Crystal, Space group, Theory, Orientationally averaged effective hole mass (harmonic average) [m0], G_H [GPa], E_Hill [GPa], max. Γ phonon freq. (computed cell) [cm⁻¹], ΔE_mix vs. F-43m BP and F-43m BN [meV per atom], Poisson's ratio from the Hill-averaged bulk and shear moduli
B4P3N, P-43m, DFT-PBE, 0.279, 182.2, 412.2, 861.8, 342.1, 0.132